r²SCAN+rVV10 gives AlB2-type YSi2 (10-11) grown on tetragonal CuMnAs (110) a work of separation of 1.80 J/m², a shortest distance across of 2.29 Å and a contact potential of -0.0479 eV.